Q: What does r2SCAN+rVV10 give for free-standing rs-MgO(100) (bulk space group Fm-3m, thickness of 8 cation layers) (at -2% biaxial strain, bare) (remark: not checked against measurements)?
A: The in-plane stress along the 2.90 Å cell edge in the bulk crystal at the same strain (tensile positive) is -8.38 GPa, the bulk in-plane stress normal to the 2.90 Å cell axis at the film's strain (negative if compressive) is -8.38 GPa, the abs(σ_xy) of the bulk at equal strain (x ∥ 2.90 Å cell edge, xy = film plane) is 0.00 GPa, the σ_surf along the 2.90 Å cell vector (tension-positive convention) is 3.36 N/m, the transverse surface stress (90° to the 2.90 Å cell axis, tensile > 0) is 3.37 N/m and the abs. shear surface stress (along the 2.90 Å cell axis) is 0.00 N/m.